Q: What does r2SCAN+rVV10//rev-vdW-DF2 give for Mo(CO)3 on Mo(110) (remark: the same calculation in rev-vdW-DF2 missed its lab check)?
A: The formation energy (reference phases: Mo(s), CH$_4$(g), H$_2$O(g), H$_2$(g)) is 2.81 eV.

Q: What does DFT (PBEsol) give for Hf$_{0.5}$Zr$_{0.5}$O$_2$ in the polar orthorhombic Pca2_1 structure with Y replacing 6.25% and Sc replacing 6.25% of the cations, charge-balanced by vacancies on 3.12% of the O sites (cell relaxed to zero stress, single Hf$_{14}$Zr$_{14}$Y$_2$Sc$_2$O$_{62}$ SQS, all units switched together through Pbcm, oxygen penetrating the cation planes) (remark: not checked against measurements; the polar phase is strongly distorted)?
A: The barrier height for polarization switching is 171.3 meV per formula unit, the total energy change on polarization reversal with the dopant configuration frozen is 20.1 meV per formula unit and the P$_s$ along c (ΔP/2) is 77.1 μC/cm².

Task: estimate the rev-vdW-DF2 result for the band of the O-H stretch of hydrogen-bonded OH bonded to Si (the higher in wavenumber of 2 such; one mode per cell) at the reacting site after the step O-H* + Hf(OMe)4 → O-Hf(OMe)3* + MeOH on Q³ α-cristobalite SiO$_2$(101) surface (4.9 SiOH nm⁻²) (lateral cell size 1.6 nm²) (remark: not checked against measurements; the product may have lower forms).
Answer: out-of-plane IR intensity per cell 300 km/mol

Q: What does r2SCAN + spin-orbit coupling + a Boltzmann size-effect model give for ScRh3 (Pm-3m) (averaged over orientations, single crystal with fully diffuse surfaces) (remark: not checked against measurements; its bulk resistivity comes from a calculation that missed its lab check)?
A: The line resistivity at 295 K (5 nm CD, aspect ratio 1) is 31.0 μΩ-cm, the line resistivity at 295 K (10 nm CD, aspect ratio 1) is 23.1 μΩ-cm, the line resistivity at 295 K (20 nm CD, aspect ratio 1) is 19.1 μΩ-cm and the line resistivity at 295 K (50 nm CD, aspect ratio 1) is 16.8 μΩ-cm.

Task: estimate the r2SCAN+rVV10//rev-vdW-DF2 result for Ni(tmeda)Cl2* + AlCl3* → Ni(tmeda)Cl* + AlCl4* on the Al/Ni-terminated NiAl(110) surface (tmeda: tetramethylethylenediamine) (remark: the same calculation in rev-vdW-DF2 missed its lab check; the path may rise further; a lower minimum lies just before the saddle; only an estimate, as no saddle converged; further bonds break past the saddle).
Answer: energy barrier measured from the isolated adsorbed reactants 0.45 eV

Task: estimate the PW6B95-D3(BJ)//ωB97X-D3(BJ) result for the product complex of the gas-phase protolysis Rh(Me-amd)(CO)2 + HI → RhI(CO)2 + HMe-amd (singlet; HMe-amd: N,N'-dimethylacetamidine, Me-amd: N,N'-dimethylacetamidinate) (remark: not checked against measurements).
Answer: ΔH_298 with respect to the isolated reactants -165.1 kJ mol⁻¹

Q: What does scalar-relativistic MP2 give for a pair of neutral I and Hf atoms in vacuum (ΔE = E$_{pair}$ − ΣE_atom, lowest electronic state identified) (remark: not checked against measurements)?
A: The pair interaction energy at an interatomic distance of 0.6 Å is 2207.6 eV, the pair interaction energy at an interatomic distance of 0.7 Å is 1258.6 eV, the pair interaction energy at an interatomic distance of 0.8 Å is 741.9 eV, the pair interaction energy at an interatomic distance of 0.9 Å is 458.2 eV and the pair interaction energy at an interatomic distance of 1 Å is 294.8 eV.

Task: estimate the DFT (r2SCAN) result for (V, N)-codoped Pbcn HfO$_2$ with 3.12% of the cations replaced by V and 1.56% of the anions by N (fully relaxed, single Hf$_{31}$VO$_{63}$N SQS) (remark: not checked against measurements).
Answer: shortest axis of the pseudocubic unit cell 4.893 Å, median of the three pseudocubic lattice parameters 5.206 Å and longest edge of the pseudocubic cell 5.736 Å

Q: What does DFT (r2SCAN) give for the Σ73 (981)[-111] symmetric tilt grain boundary in fcc Ir (remark: not checked against measurements; a lower structure may exist)?
A: The ideal work of separation referenced to relaxed pristine surfaces is 4.75 J/m^2.

Task: estimate the optB88-vdW//rev-vdW-DF2 result for the reaction Ru(cymene)(tmm)* → Ru(CH2C(CH)CH2)(cymene)* + H* on Ru(0001) precovered with 10.1 H per nm² (1.59 nm² cell, cymene: p-cymene, tmm: trimethylenemethane) (remark: the same calculation in rev-vdW-DF2 missed its lab check on clean surfaces' barriers; the search may have missed a lower arrangement of the layer; any barrier to entering the layer is left out).
Answer: energy of the activated complex relative to the reactant in the gas phase -1.02 eV

Q: What does r2SCAN+rVV10 give for P21/c HfO$_2$ with 6.25% of the cations replaced by Ni, charge-balanced by O vacancies at 3.12% site concentration (fully relaxed, single Hf$_{30}$Ni$_2$O$_{62}$ SQS) (remark: not checked against measurements)?
A: The total energy relative to the ferroelectric orthorhombic phase (Pca21) is -46.4 meV per formula unit.

Q: What does r2SCAN+rVV10 give for polar orthorhombic (Pca21) HfO2 ((011) film at 0% biaxial strain)?
A: The cell volume normalised by the number of cation sites is 33.10 Å³, the mean polar off-site displacement of the anion sublattice from fluorite is 0.286 Å and the average in-plane stress (positive = tensile, negative = compressive) is 0.0 GPa.

Task: estimate the rev-vdW-DF2 result for solid Co(C6H10)(C5H5) (C6H10 has SMILES C=C(C)C(=C)C) (molecular crystal, space group P21/c, 4 formula units per primitive cell) (remark: this method missed its lab check on differences between like compounds; probably too high, as the crystal has no thermal expansion or disorder; a very soft mode may overstate the entropy and pressure).
Answer: entropy change on sublimation at 298 K and 1 bar 203 J/(mol K)

Task: estimate the hybrid DFT (HSE06) result for H interstitial in amorphous In-Ga-O (In:Ga = 1:5) (per-site values, averaged) (remark: a learned potential made the glass; not checked against measurements; in r2SCAN it would probably ionise first at some sites).
Answer: lowest single-jump barrier, M–H → M′–H, charge -1 0.81 eV

Task: estimate the r2SCAN+rVV10 result for P21/c Hf$_{0.5}$Zr$_{0.5}$O$_2$ with 18.8% of the cations replaced by Eu, charge-balanced by O vacancies at 4.69% site concentration (fully relaxed, single Hf$_{13}$Zr$_{13}$Eu$_6$O$_{61}$ SQS).
Answer: volumetric mass density 7.777 g/cm^3 and effective polar phonon frequency ω$_{eff}$ 329 cm⁻¹

Task: estimate the hybrid DFT (HSE06) result for a threefold-coordinated Ge atom with one dangling bond and three Ge neighbours, near the interface between GeO$_2$ and Ge(001) (1.5 Å into the Ge from interface 2, total charge 0, reaction: Ge• + HF → Ge-F + H) (remark: one path at one site in one model; the released atom ends up bonded, not free; more than one step, with one saddle converged; not checked against measurements).
Answer: reverse barrier 0.63 eV

Q: What does r2SCAN+rVV10 give for isolated Co atom on substrate-free 1H-WSe$_2$ single layer with a same-side Se vacancy pair on nearest-neighbour sites of the upper face (in its adsorbed configuration, reached from the upper face) (remark: this method missed its lab check)?
A: The h above the central plane of the sheet is 1.39 Å.

Q: What does DFT (r2SCAN) give for V_O + H near the interface of a-HfO$_2$ on a-In$_2$O$_3$ (a-In$_2$O$_3$ side of interface 1, d = 0.6 Å) (remark: one site in one model; a lower structure may be missing; the passivant doesn't stay bonded at the defect; includes a wider rearrangement of the stack; not checked against measurements)?
A: The binding energy of H relative to a free H atom (positive if bound), Fermi level at the VBM of amorphous In$_2$O$_3$ is 4.61 eV, the E$_{bind}$ of H (isolated-atom reference, positive = stable against loss of the atom), E$_F$ at mid-gap of amorphous In$_2$O$_3$ is 4.05 eV and the detachment energy of hydrogen as a free atom when the Fermi level lies at the conduction band edge of amorphous In$_2$O$_3$ is 3.48 eV.

Q: What does binary-encounter-Bethe (BEB) theory on Hartree-Fock orbitals with an ωB97M-V threshold give for gaseous WFCl4 (name: tetrachlorofluorotungsten) (remark: not checked against measurements; Hartree-Fock's electronic state may differ from DFT's)?
A: The electron-impact TICS at 10 eV is 0.0576 Å², the electron-impact TICS at 12 eV is 0.202 Å², the electron-impact TICS at 15 eV is 1.34 Å², the electron-impact TICS at 20 eV is 4.96 Å², the electron-impact TICS at 30 eV is 10.3 Å² and the electron-impact TICS at 50 eV is 14.9 Å².

Q: What does DFT (r2SCAN) give for $\mathrm{Si_{Y}}$ in C-type yttrium(III) oxide (charge +1, C2 symmetry, local vibrational mode: the 3rd highest of 4) (remark: its lab check passed, but had no case like this)?
A: The ν$_{harm}$ is 763 cm⁻¹ and the harmonic vibrational frequency with silicon-30 substituted for the defect's silicon-28 atom is 752 cm⁻¹.

Task: estimate the B2GP-PLYP-D3(BJ)//ωB97X-D3(BJ) result for the gas-phase dissociation Zr(CF3)(OMe)3 → Zr(OMe)3 + CF3 (remark: not checked against measurements).
Answer: BDE at 0 K 3.25 eV

Task: estimate the a collision-limit estimate on CCSD(T)//PBE0-D3(BJ) with Lindemann falloff result for the gas-phase reaction cyclo[CH(CH3)CH2CH2CH2CH2] → cyclo[C(CH3)CH2CH2CH2CH2] + H (remark: not checked against measurements).
Answer: lg(k$_{upper}$ / s⁻¹) at 300 °C, 100 Pa of N$_2$ -18.6

Q: What does hybrid DFT (HSE06) give for Mg on W's site in WO3 (P21/c) (remark: the host's gap is unsure)?
A: The trap level E$_t$ − E$_v$ (-1/+1) is 1.45 eV and the trap depth E$_c$ − E$_t$ (-1/+1) is 1.66 eV.

Q: What does r2SCAN molecular dynamics give for one impact of a neutral 30 eV Ar atom on graphite cut parallel to the (0001) plane (incident along the normal, aimed at a point 0.1 Å from the middle of the widest gap between the top atoms, on a line that passes 1.32 Å from C at the top and 1.36 Å from C at the top, slab at 0 K) (remark: not checked against measurements; one trajectory, not a mean)?
A: The exit energy of the reflected Ar is 3.18 eV, the fraction of incident energy retained by the reflected Ar is 10.6 %, the polar emission angle of reflected argon, measured from the target normal is 3 ° and the θ$_{scat}$ of reflected Ar (measured from the incident direction) is 177 °.